* clean (101̄0) surface of β-Si₃N₄, Cl atom (bonded to Si of the surface; one of 2 alike) of reacted AlCl3 (split into AlCl (on N) and 2 × Cl (on Si)), surface concentration Γ = 0.76 nm⁻²: PBEsol ΔSCF on r²SCAN+rVV10 geometries (remark: its lab check passed, but had no case like this; other products may be lower) E_B(Cl 2p3/2) (adsorbate-free surface E_vac = 0, calibrated to one experimental line) 205.46 eV
* bare α-Al₂O₃ (0001) substrate, Cl atom (bonded to W; Cl-W 2.27 Å) of intact adsorbed WOCl4, surface concentration Γ = 0.73 nm⁻²: r²SCAN ΔSCF on r²SCAN+rVV10 geometries (remark: its lab check passed, but had no case like this; partly dissociated, with a bond stretched by over 18%; at best metastable, as a reacted form is lower; a bond of the surface opens; less sure, as electrons probably drifted into a level that the hole pulls down) E_B(Cl 2p3/2) (adsorbate-free surface E_vac = 0, calibrated to one experimental line) 204.78 eV
* clean (010) surface of β-Ga₂O₃, Cl atom (in Cl4Si2; bonded to Si; one of 4 alike) of reacted Si2Cl6 (split into Cl4Si2 (on O) and 2 × Cl (on Ga)), surface concentration Γ = 0.73 nm⁻²: HSE06 ΔSCF on r²SCAN+rVV10 geometries (remark: its lab check passed, but had no case like this; the surface is metastable, as it has a lower form; other products may be lower) E_B(Cl 2p3/2) (adsorbate-free surface E_vac = 0, calibrated to one experimental line) 204.98 eV